Simulation summary

With DFT (LDA), we obtain for Pca21 ZrO2 with S replacing 1.56% of the anions (tetragonal-phase-mediated homogeneous ferroelectric switching, Zr32O63S supercell, zero external stress) (remark: not checked against measurements) an energy difference between the reversed and initial states at fixed dopant positions of 0.1 meV per formula unit and a spontaneous polarization Ps (half the switched charge along c) of 58.9 μC cm⁻². With r2SCAN+rVV10, we obtain for polar orthorhombic (Pca21) Hf0.5Zr0.5O2 with Sr on 6.25% of the cation sites and Ta on 12.5% of the cation sites (unstressed, a single quasi-random Hf13Zr13Ta4Sr2O64 supercell, uniform P reversal in which polar and spacer layers trade places) (remark: not checked against measurements) an energy difference between the reversed and initial states at fixed dopant positions of 5.4 meV per formula unit and a spontaneous polarization Ps (half the switched charge along c) of 50.3 μC cm⁻². With DFT (LDA), we obtain for polar orthorhombic (Pca21) HfO2 with Mg on 6.25% of the cation sites and compensating vacancies on 3.12% of the O sites ((111) film with εxx = εyy = 0% in the film plane, one Hf30Mg2O62 SQS supercell, homogeneous reversal, former spacer layers carrying the polarization afterwards and former polar layers acting as spacers) (remark: not checked against measurements) an energy difference between the reversed and initial states at fixed dopant positions of 41.2 meV per formula unit and a spontaneous polarization Ps (half the switched charge along c) of 48.7 μC cm⁻². Calculations on polar orthorhombic (Pca21) ZrO2 with Sc on 3.12% of the cation sites and V on 3.12% of the cation sites (stress-free, one quasi-random Zr30ScVO64 cell, uniform polarization reversal through the tetragonal structure) with DFT (r2SCAN) (remark: not checked against measurements) yield an energy difference between the reversed and initial states at fixed dopant positions of -1.0 meV per formula unit and a spontaneous polarization Ps (half the switched charge along c) of 46.3 μC cm⁻². Calculations on polar orthorhombic (Pca21) Hf0.5Zr0.5O2 with Cr on 18.8% of the cation sites and compensating vacancies on 4.69% of the O sites (stress-free, one quasi-random Hf13Zr13Cr6O61 cell, uniform polarization reversal through the tetragonal structure) with DFT (r2SCAN) (remark: not checked against measurements; an electronic state is unsure; the tetragonal structure is no minimum here, so the path may pass by others) yield an energy difference between the reversed and initial states at fixed dopant positions of 66.3 meV per formula unit and a spontaneous polarization Ps (half the switched charge along c) of 34.5 μC cm⁻².